Calculated properties

Rb4Bi2O5 (space group Cm); r²SCAN; density of states effective mass for electrons: 3.1 m0; effective density of states at the conduction band edge at 300 K: 1.4e+20 per cm³; CB1–CB2 separation: 0.45 eV; hole effective mass: 9.7 m0; hole DOS mass m_dh: 6.8 m0; effective density of states for holes at T = 300 K: 4.5e+20 per cm³
RuNb2Ta3 (space group Imma); r²SCAN; plasma frequency: 5.62 eV; rms Fermi velocity ⟨v_F²⟩^(1/2): 5.18 ×10⁵ m/s; figure of merit ρ_0λ: 8.85 ×10⁻¹⁶ Ω m²; ħω_p,min: 5.01 eV; largest principal plasma frequency: 6.42 eV; ρλ product along the best axis: 7.30 ×10⁻¹⁶ Ω m²
MnCoSb (space group P4/nmm); r²SCAN; Mn 3d contribution to N(E_F) in states per eV per Mn atom: 0.18; Co 3d contribution to N(E_F) in states per eV per Co atom: 0.39; Sb 5s contribution to N(E_F) in states per eV per Sb atom: 0.032; Sb 5p contribution to N(E_F) in states per eV per Sb atom: 0.32
Ti6SiN4 (space group Cmcm); r²SCAN; imaginary dielectric function ε_2 (interband only) at 3 eV: 8.4; imaginary dielectric function ε_2 (interband only) at 5 eV: 7.9
Sn3AsO4F3 (space group R3); r²SCAN; volume per atom: 18 Å³ per atom
Li2AgPaS4 (space group P2/m); r²SCAN; nearest-neighbour Li–S distance: 2.53 Å; nearest-neighbour Pa–S distance: 2.56 Å; nearest-neighbour Ag–S distance: 2.65 Å
V4Nb3TaO20 (space group Pm); r²SCAN; cohesive energy including spin-orbit coupling: 6.39 eV per atom
Cm2Sb (space group I4/mmm); r2SCAN+rVV10; real permittivity ε′ at 633 nm: 4.3; imaginary part of the dielectric function at 633 nm: 13
Ga3RuSc3 (space group C2/m); r²SCAN; n(Sc 3d) per atom summed over filled states: 1.7; normalized first moment of the occupied Sc 3d projected density of states about E_F: -1.68 eV; n(Ru 4d) per atom summed over filled states: 7.5; normalized first moment of the occupied Ru 4d projected density of states about E_F: -2.16 eV; n(Ga 4s) per atom summed over filled states: 1.2; normalized first moment of the occupied Ga 4s projected density of states about E_F: -6.60 eV
FeNi2AuN (space group P4/mmm); r²SCAN; avg. Im ε_inter for λ from 800 to 2500 nm: 30
In4PtNiSr2 (space group Amm2); r²SCAN; E_form: -0.6 eV per atom
Ru3Nb2Ca (space group P4/mmm); r²SCAN; volume per atom: 17 Å³ per atom
Sr3GeO (space group Imma); r2SCAN+SOC; split-off energy Δ_so: 0.14 eV; VB spin splitting: 0.00 meV; linear-in-k valence-band spin-splitting parameter: 0.00 eV Å; spin-orbit-induced spin splitting in the conduction band: 0.00 meV; spin-splitting coefficient α for conduction electrons: 0.00 eV Å
CrV14 (space group P42/mnm); r²SCAN; average Bader volume of V: 13.3 Å^3; average Bader volume of Cr: 15.5 Å^3
Ag2Mg3As3O12 (space group C2/c); r²SCAN; E_form: -1.7 eV per atom
AuCa (space group Cmcm); r²SCAN; real permittivity ε′ at 633 nm: -5.7; imaginary part of the dielectric function at 633 nm: 6.7
Pt5As2 (space group C2/c); r²SCAN; L*: 79; color coordinate a*: -1; b* coordinate in CIELAB colour space: 3; chroma in the CIE L*a*b* colour space: 3
AlGaBa (space group Cm); r²SCAN; E_form: -0.4 eV per atom
MnCo2Li5O8 (space group P1); r2SCAN+U; E_form: -1.9 eV per atom
Ce3Tl4S8 (space group R-3m); r2SCAN+rVV10; effective mass of holes in the a–b plane: 1.1 m0; effective mass of holes in the c direction: 3.1 m0
RhCoBaGe2 (space group I-4m2); r²SCAN; volume per atom: 21 Å³ per atom
Ba2Pt4InBi3 (space group P-4m2); r2SCAN+rVV10; E_form: -0.7 eV per atom
double perovskite TaScCa2O6; r²SCAN; elastic modulus c44: 106 GPa; elastic modulus c55: 91.9 GPa; elastic modulus c66: 101 GPa; elastic modulus c15: -1.3 GPa; elastic modulus c25: 3.6 GPa; elastic modulus c35: -6.7 GPa
Pd9VHf2 (space group P4/mmm); r²SCAN; E_form: -0.7 eV per atom